formula & system & functional & remark & result \\
\hline
amorphous InGaZnO$_{4}$ quenched at 3 K/ps & Ga atom (bonded to 4 O; 3.85 Å from the defect) at an O vacancy (charge +2; the missing O was bonded to 1 In, 1 Ga and 2 Zn; nearest metals Zn at 2.1 Å, In at 2.2 Å, Zn at 2.3 Å, Ga at 2.6 Å and Ga at 3.6 Å) & DFT-r2SCAN & such values missed their lab check; a learned potential made the glass; includes a lasting rearrangement of the glass & gallium-71 quadrupolar coupling C_Q -10.6 MHz; asymmetry η$_{Q}$ of the quadrupole coupling tensor 0.54 \\
substrate-free 1L 2H-MoTe$_{2}$ containing an intralayer N interstitial & - & DFT-HSE06 & the same atoms are lower as another defect; such sites, shapes and spins missed their lab check & net spin polarization N_↑ − N_↓ in the +1 charge state 0.0 Bohr magnetons; shortest N–Mo bond length, charge state +1 2.11 Å; Bader charge of N for the defect in charge state +1 -1.09 e; net spin polarization N_↑ − N_↓ in the 0 charge state 1 Bohr magnetons; shortest N–Mo bond length, charge state 0 2.09 Å; Bader charge of N for the defect in charge state 0 -1.14 e \\
amorphous In-Ga-Zn-O (In:Ga:Zn = 5:1:6) & H atom (of a hydroxyl; nearest O at 1.011 and 1.61 Å; its O has Zn at 2.04 Å (which has 5 O), Zn at 2.09 Å (4 O), In at 2.22 Å (6 O)) at an O vacancy holding two H (charge +2; as one H on metal and a hydroxyl; the missing O was bonded to 2 In and 1 Ga; nearest metals Ga at 1.7 Å, In at 2.1 Å, Zn at 3.2 Å, In at 3.3 Å and Zn at 3.4 Å) & HSE06 on r²SCAN geometries & such values missed their lab check, which had only other elements; a learned potential made the glass & quadrupolar coupling C_Q(²H) 0.170 MHz; asymmetry η$_{Q}$ of the quadrupole coupling tensor 0.07 \\
amorphous SiO$_{2}$ surface with an OH density of 4.1 nm⁻² & Si2H6 adsorbed, supercell area of 1.45 nm² & r²SCAN+rVV10 & not checked against measurements; one patch of a glass that a learned potential made; the slab has a lower form & molecular E$_{ads}$, negative for exothermic adsorption -0.51 eV \\
zinc-blende gallium arsenide & H interstitial, charge 0, spin 1/2, about C3v symmetry, nucleus: As with 4 Ga at 2.43 to 2.46 Å, 3.63 Å from the atom with the most spin, mean of 3 alike & DFT-HSE06 & this charge is never the stable one; the isotropic part lacks core polarization; in a test radical the isotropic part was over 25% off the all-electron value & ⁷⁵As principal hyperfine coupling constant of smallest magnitude 53.4 MHz; ⁷⁵As A-tensor principal value (second largest in magnitude) 55.9 MHz; arsenic-75 hyperfine tensor eigenvalue with the largest absolute value 58.1 MHz \\
surface reaction Al(N(CH$_{3}$)$_{2}$)Br$_{2}$(ads) → Al(N(CH$_{3}$)$_{2}$)Br(ads) + Br(ads) on aluminum-terminated Al$_{3}$Ti(110) & - & rev-vdW-DF2 & this method puts whole depositions too far uphill & reaction energy for separately adsorbed reactants and products 0.13 eV \\
bare NiSi(010), in the setting Pnma, whose b is the shortest axis & Si atom (in SiH; bonded to H, and to 4 Ni and Si of the surface) of reacted SiH2 (split into SiH (on Ni and Si) and H (on Ni)), coverage 0.89 per nm² & PBEsol ΔSCF on r²SCAN+rVV10 geometries & its lab check passed, but had no case like this; the thin slab distorts; the surface is metastable, as it has a lower form; other products may be lower & Si 2p3/2 core-level binding energy relative to E$_{F}$ (calibrated against one experimental peak) 99.88 eV; ΔBE(Si 2p3/2) vs. the substrate peak 0.12 eV \\
gas-phase formation of Hf(C$_{2}$H$_{5}$)Cl$_{3}$ and Zn(C$_{2}$H$_{5}$)Cl from HfCl$_{4}$ and Zn(C$_{2}$H$_{5}$)$_{2}$ via ligand exchange & - & r²SCAN-D4//ωB97X-D3(BJ) & not checked against measurements & Δ$_{r}$H(298 K) 21.9 kJ/mol \\
Ir(111), with a quarter layer of O in fcc hollows (2×2) & surface O atom (bonded to Ir, and to Si of the adsorbate; 0.8 Å above the adsorbate-free surface's top heavy atom) beside reacted Si(OEt)4 (split into C6H15O3Si (on Ir and O) and C2H5O (on Ir)), coverage 0.98 per nm² & r²SCAN ΔSCF on r²SCAN+rVV10 geometries & its lab check passed, but had no case like this; other products may be lower & O 1s core-level binding energy relative to E$_{F}$ (calibrated against one experimental peak) 529.44 eV \\
bare Pt(111) & reaction RuCp2 → Ru(C5H5)* + C5H5* (RuCp2 = bis(cyclopentadienyl)ruthenium), 1.07 nm² cell & rev-vdW-DF2//r²SCAN+rVV10 & not checked against measurements; its electronic state is in doubt & reaction energy to the adsorbed products relative to the separated reactants (annealed surface) -2.23 eV \\
gas-phase dissociative electron attachment e⁻ + dmap → CH2NMe2⁻ + MeCHO & parent molecule: 1-dimethylamino-2-propoxyl radical & PBE0-D3(BJ)//ωB97X-D3(BJ) & not checked against measurements & thermodynamic energy threshold E$_{thr}$ at 0 K 0.58 eV \\
CCC(C)CCHC(C)O* → CCC(C)CCHCO* + C* on Ru(10$\bar{1}$1) & - & RPBE//rev-vdW-DF2 & not checked against measurements & reaction energy for separately adsorbed reactants and products -0.24 eV \\
gaseous Pt(SiH2CH3)(CH3)(cod) & cod: 1,5-cyclooctadiene & ωB97X-D3(BJ) & - & dipole moment μ 4.71 D \\
Hf(OMe)4 adsorbed on bare β-Mo2N(001) & molecular adsorption, coverage 0.69 nm⁻² & rev-vdW-DF2 & the surface is metastable, as it has a lower form & length of the shortest adsorbate-to-surface O-Mo bond 2.16 Å \\
clean (100)-oriented TiN surface & reaction imidazole → C3H3N2* + H* (by C-H scission, with the H going to the surface's N), supercell area of 1.16 nm² & r²SCAN+rVV10 & not checked against measurements; its electronic state is in doubt & reaction energy from the separated reactants to the adsorbed products -0.42 eV \\
dissociation of adsorbed CH$_{3}$NCH$_{2}$O into adsorbed CH$_{3}$NCHO and H on Cu(111) & - & RPBE//rev-vdW-DF2 & - & barrier height from the adsorbed reactant to the transition state 0.69 eV \\